DFT results

wurtzite ZnO with Ca on 25% of the cation sites, (0001) film at -2% biaxial strain, one quasi-random Zn36Ca12O48 cell | r2SCAN+rVV10 (remark: not checked against measurements) | low-frequency dielectric constant for E ⊥ c, clamped cell: 8.19 | static dielectric constant along c at fixed strain: 9.40